Calculated properties

Formula; Symmetry; Functional; Cell volume per atom [Å3/atom]
Hf₂SbS; R3m, no. 160; HSE06; 20.1